DFT results

DFT (PBEsol) predicts that intermetallic Mn2CoSn3 (Cmmm) has a unit cell dimension a of 5.285 Å, a length of lattice vector b of 9.047 Å, a lattice constant c of 4.384 Å, a ρ of 8.316 g/cm3 and an average distance from each atom to its closest neighbor of 2.635 Å.
AM05+U+SOC predicts that yttrium copper silicide (YCuSi) (P4/nmm) has a DOS near EF (about ±0.2 eV) of 0.387 states/eV per atom.
r2SCAN+SOC predicts that thallium copper oxide (TlCuO2) (P63/mmc) has a calculated VBM–CBM gap of 0.00 eV.
r2SCAN meta-GGA predicts that BaMnNa2O8P2 (P-3m1) has an electron effective mass m* of 0.87 m_0.
PET-OMat-S (machine-learned potential) gives intermetallic PdAu6Al (I4/mmm) a GH of 15.70 GPa, an isotropic Young's modulus in the Voigt–Reuss–Hill (VRH) scheme of 45.31 GPa, an elastic stiffness constant C11 of 150.1 GPa, an elastic stiffness constant C12 of 137.8 GPa, an elastic stiffness constant C13 of 121.6 GPa and an elastic stiffness constant C33 of 140.7 GPa.
B3LYP predicts that magnesium hafnium tin oxide (Mg2Hf2SnO8) (C2/m) has a calculated lowest direct bandgap of 5.918 eV.
r2SCAN meta-GGA predicts that Rb3CrO8 (I-42m) has a cell volume per atom of 15.9 Å³ per atom.
r2SCAN+D4 predicts that C16H15 (P-1) (remark: doubtful: the cell isn't fully relaxed) has a cell volume per atom of 8.7 Å³ per atom.
HLE16 gives C7Si4Ti3 (R3m) (under biaxial strain of +2.4% in the (0001) plane) a calculated VBM–CBM gap of 1.28 eV.
r2SCAN+rVV10 gives manganese aluminum chloride (MnAlCl6) (C2/m) a ρ of 2.743 g/cm3, an average distance from each atom to its closest neighbor of 2.296 Å, a unit cell dimension a of 11.81 Å, a length of lattice vector b of 10.51 Å, a lattice constant c of 5.878 Å and an interaxial angle β in the conventional cell of 102.0 °.
WC gives AlMn (P4/mmm) (remark: not the ground state) a DOS near EF (about ±0.4 eV) of 1.366 states/eV per atom and a highest spin magnetic moment among all atomic sites of 1.574 Bohr magnetons. Measurements on AlMn (τ, P4/mmm) find an ordered moment of 1.94 μB (for Mn).
r2SCAN meta-GGA predicts that CuMnS2 (P63/mmc) (on the lattice of CuCoS2) has a net magnetic moment μ of 0.95 Bohr magnetons per atom.
BEEF-vdW gives uranium iron germanide (UFe2Ge2) (I4/mmm) a DOS near EF (about ±0.2 eV) of 0.972 states/eV per atom, a spin polarization around the Fermi energy of 38.24 % and a highest spin magnetic moment among all atomic sites of 2.160 Bohr magnetons.
SG4 gives intermetallic CoPdAu2Sn4 (C2/m) (under biaxial strain of -2.4% in the (100) plane) a DOS near EF (about ±0.2 eV) of 0.549 states/eV per atom.
r2SCAN meta-GGA predicts that Co2O3 (Ia-3) has an E_f of -1.21 eV/atom.
r2SCAN meta-GGA gives FeNO4 (C2) (remark: doubtful: it includes the strain energy of another functional's geometry) an E_f of -0.42 eV/atom.